{"compound": "Si dangling bond (backed by two Si and one O) with B in place of the Si near the interface of HfO2/SiO2 on Si(001)", "system": "distance from interface 1 0.6 Å, within Si, upper (001) face adjoining SiO2", "method": "hybrid DFT (HSE06)", "remark": "one site in one model; a metastable level; its depth differs with its charge; this method missed its lab check", "transition level above valence band of Si (+2/+1) [eV]": 0.06}
{"compound": "N vacancy with added 2 F near the interface of Si3N4 on Si(001)", "system": "0.1 angstroms inside the silicon from interface 1", "method": "HISS", "remark": "one site in one model; one charge is only metastable; the same calculation in HSE06 missed its lab check", "transition level above valence band of Si (0/-1) [eV]": 1.66}
{"compound": "an O vacancy near the interface of HfO2 on Si(001)", "system": "2.7 Å into the amorphous HfO2 from interface 1, the upper (001) face of Si against HfO2, at a site bonded to 3 Hf", "method": "DFT (r2SCAN)", "remark": "one site in one model; one charge is only metastable; a nearby site is lower; a lower state of another sort isn't counted; not converged with the cell's size; a lower structure may be missing; the same calculation in HSE06 missed its lab check", "transition level above valence band of Si (+2/+1) [eV]": 1.32, "transition level above valence band of Si (+2/0) [eV]": 1.19}
{"compound": "interstitial hydrogen near the Si4O5N2/Si(001) heterointerface", "system": "0.1 Å into Si from interface 1, 1 N bond(s) at q = +1, 1 Si bond(s) at q = -1", "method": "TASK", "remark": "one site in one model; the same calculation in HSE06 missed its lab check", "transition level above valence band of Si (+1/-1) [eV]": 0.66}
{"compound": "interstitial hydrogen near the SiO2/Si(110) heterointerface", "system": "7.7 Å into the Si from interface 1, bonded to 2 Si at charge +1, bonded to 1 Si at charge -1", "method": "DFT (r2SCAN)", "remark": "one site in one model; a metastable level in HSE06; the same calculation in HSE06 missed its lab check", "transition level above valence band of Si (+1/0) [eV]": 0.66, "transition level above valence band of Si (0/-1) [eV]": 0.48}
{"compound": "vacant O site near the junction of Al2O3 with the (001) surface of Si", "system": "Al2O3/Si(001) interface 1 (upper Si face), 1.4 Å into the a-Al2O3, site coordinated by 2 Al and 1 Si", "method": "HISS", "remark": "one site in one model; a nearby site is lower; a lower state of another sort isn't counted; the same calculation in HSE06 missed its lab check", "transition level above valence band of Si (+1/0) [eV]": 1.00}
{"compound": "O vacancy near the interface of Hf0.5Zr0.5O2 on SiO2 on Si(001)", "system": "4.7 Å into the amorphous Hf0.5Zr0.5O2 from interface 3, the second interface of SiO2 with Hf0.5Zr0.5O2, at a site bonded to 2 Hf + 1 Zr", "method": "TASK", "remark": "one site in one model; a metastable level in HSE06; the glass itself may hold the carrier; includes a wider rearrangement of the stack; not converged with the cell's size; a lower structure may be missing; the same calculation in HSE06 missed its lab check", "transition level above valence band of Si (+2/+1) [eV]": 0.88}